Computed values

According to r2SCAN+rVV10, the reaction SiH3(g) + Cl* → SiH3Cl(g) (abstraction by a radical) at a surface Ge atom on Cl/Ge(111) (1.25 nm² surface cell) has a zero-point correction to the activation barrier (from the adsorbed state) of -0.01 eV, a zero-point correction to the transition-state energy (relative to the separated reactants) of 0.01 eV, a zero-point correction to the adsorption energy before reaction of 0.03 eV and a zero-point correction to the reaction energy (from the separated reactants to the separated products) of 0.10 eV.